Calculated properties

[r2SCAN shifted to the HSE06 gap] BaSnGeO5 in C2/c: refractive index at 589 nm (at 11° from a) = 1.85, refractive index at 589 nm (at 35° from c) = 1.87, refractive index at 589 nm (along b) = 1.89
[r2SCAN shifted to the HSE06 gap] ZrPdF6 in R-3, no. 148: refractive index at 589 nm (across c) = 1.57, refractive index at 589 nm (along c) = 1.58
[r2SCAN+rVV10 shifted to the HSE06 gap] C16H6Cl2N4 in P21/c, no. 14: refractive index at 589 nm (nearly perpendicular to the bc plane) = 1.88, refractive index at 589 nm (along b) = 2.97, refractive index at 589 nm (at 4° from c) = 3.70
[r2SCAN shifted to the HSE06 gap] Pr2Pd2O5 in P42/m: refractive index at 589 nm (across c) = 2.45, refractive index at 589 nm (along c) = 2.74
[r2SCAN shifted to the HSE06 gap] ScSeS in C2/m: refractive index at 589 nm (at 10° from a) = 3.05, refractive index at 589 nm (along b) = 3.18, refractive index at 589 nm (nearly perpendicular to the ab plane) = 3.93
[r2SCAN+rVV10 shifted to the HSE06 gap] digallium tetraiodide in R3c, no. 161: refractive index at 589 nm (across c) = 2.36, refractive index at 589 nm (along c) = 2.41
[r2SCAN+U+rVV10 shifted to the HSE06 gap] FeLiKBr4 in I-4, no. 82: refractive index at 589 nm (across c) = 1.74, refractive index at 589 nm (along c) = 1.66
[r2SCAN shifted to the HSE06 gap] GaCmO3 in Pnma, no. 62: refractive index at 589 nm (along a) = 2.12, refractive index at 589 nm (along b) = 2.11, refractive index at 589 nm (along c) = 2.13
[r2SCAN+rVV10 shifted to the HSE06 gap] SnPaLi2Cl8 in P-1, no. 2: refractive index at 589 nm (at 31° from b) = 1.74, refractive index at 589 nm (at 37° from a) = 1.81, refractive index at 589 nm (at 10° from c) = 1.84
[r2SCAN+U shifted to the HSE06 gap] NiCa2PoO6 in P21/c, no. 14: refractive index at 589 nm (at 28° from c) = 2.41, refractive index at 589 nm (at 61° from a) = 2.42, refractive index at 589 nm (at 31° from b) = 2.44
[r2SCAN+U shifted to the HSE06 gap] Ni4Ta2O9 in P-3c1: refractive index at 589 nm (across c) = 2.19, refractive index at 589 nm (along c) = 2.13
[r2SCAN shifted to the HSE06 gap with spin–orbit coupling] AcPb2KCl8 in Pmmm, no. 47: refractive index at 589 nm (along a) = 1.98, refractive index at 589 nm (along b) = 1.99, refractive index at 589 nm (along c) = 1.99
[r2SCAN+rVV10 shifted to the HSE06 gap] La3CuSe6 in P21/m: refractive index at 589 nm (nearly perpendicular to the bc plane) = 2.93, refractive index at 589 nm (at 6° from c) = 2.98, refractive index at 589 nm (along b) = 6.79
[r2SCAN shifted to the HSE06 gap] BaCaSi in P4/nmm: refractive index at 589 nm (across c) = 4.17, refractive index at 589 nm (along c) = 5.23
[r2SCAN shifted to the HSE06 gap] Ag2N11H3 in P21/c, no. 14: refractive index at 589 nm (perpendicular to the ab plane) = 1.67, refractive index at 589 nm (along b) = 1.82, refractive index at 589 nm (along a) = 1.82
[r2SCAN+rVV10 shifted to the HSE06 gap] C12H26Cl4N2O2Pt in P-1, no. 2: refractive index at 589 nm (at 31° from c) = 1.69, refractive index at 589 nm (at 36° from a) = 1.73, refractive index at 589 nm (at 40° from b) = 1.77
[r2SCAN+rVV10 shifted to the HSE06 gap] CdCs2I3Br in Immm, no. 71: refractive index at 589 nm (along a) = 1.94, refractive index at 589 nm (along b) = 2.01, refractive index at 589 nm (along c) = 2.01
[r2SCAN+U+rVV10 shifted to the HSE06 gap] TiAtCl2 in Amm2, no. 38: refractive index at 589 nm (along a) = 2.42, refractive index at 589 nm (along b) = 2.44, refractive index at 589 nm (along c) = 2.18
[r2SCAN shifted to the HSE06 gap] Bi7O5F11 in C2, no. 5: refractive index at 589 nm (along b) = 1.98, refractive index at 589 nm (at 12° from a) = 2.02, refractive index at 589 nm (at 18° from c) = 2.08
[r2SCAN shifted to the HSE06 gap] Cr2Ba3S6 in R-3c, no. 167: refractive index at 589 nm (across c) = 2.62, refractive index at 589 nm (along c) = 2.97
[r2SCAN shifted to the HSE06 gap] PuKRbO4 in Cmcm, no. 63: refractive index at 589 nm (along a) = 2.00, refractive index at 589 nm (along b) = 1.97, refractive index at 589 nm (along c) = 2.00
[r2SCAN+rVV10 shifted to the HSE06 gap] KCmSe2 in R-3m, no. 166: refractive index at 589 nm (across c) = 2.60, refractive index at 589 nm (along c) = 2.37
[r2SCAN+rVV10 shifted to the HSE06 gap] Ga6CuSb7Te8Cl24 in P-1, no. 2: refractive index at 589 nm (at 51° from c) = 2.48, refractive index at 589 nm (at 43° from a) = 2.61, refractive index at 589 nm (at 54° from b) = 2.81
[r2SCAN+U shifted to the HSE06 gap] CoMgK2F6 in P4/mmm, no. 123: refractive index at 589 nm (across c) = 1.47, refractive index at 589 nm (along c) = 1.46
[r2SCAN shifted to the HSE06 gap] CdBa2B6O12 in R-3, no. 148: refractive index at 589 nm (across c) = 1.72, refractive index at 589 nm (along c) = 1.63
[r2SCAN+U+rVV10 shifted to the HSE06 gap] VScCsBr6 in P312, no. 149: refractive index at 589 nm (across c) = 1.83, refractive index at 589 nm (along c) = 1.80
[r2SCAN+rVV10 shifted to the HSE06 gap] C13H17BrClNO2 in P21, no. 4: refractive index at 589 nm (nearly perpendicular to the bc plane) = 1.63, refractive index at 589 nm (along b) = 1.64, refractive index at 589 nm (at 7° from c) = 1.78
[r2SCAN+rVV10 shifted to the HSE06 gap] C6H24F6N2O2Sn in C2/m, no. 12: refractive index at 589 nm (at 3° from c) = 1.45, refractive index at 589 nm (nearly perpendicular to the bc plane) = 1.46, refractive index at 589 nm (along b) = 1.46
[r2SCAN+U shifted to the HSE06 gap] MoBi2SbO8 in Cmmm, no. 65: refractive index at 589 nm (along a) = 3.09, refractive index at 589 nm (along b) = 2.49, refractive index at 589 nm (along c) = 2.74
[r2SCAN+rVV10 shifted to the HSE06 gap] CsTl2IF2 in P21/m: refractive index at 589 nm (along b) = 2.04, refractive index at 589 nm (at 37° from a) = 2.08, refractive index at 589 nm (at 47° from c) = 2.18
[r2SCAN shifted to the HSE06 gap] ReK2Rb3O6 in C2/m, no. 12: refractive index at 589 nm (along b) = 1.99, refractive index at 589 nm (at 4° from a) = 1.99, refractive index at 589 nm (nearly perpendicular to the ab plane) = 2.03
[r2SCAN+rVV10 shifted to the HSE06 gap] Au3AgS2 in R-3m, no. 166: refractive index at 589 nm (across c) = 3.30, refractive index at 589 nm (along c) = 2.92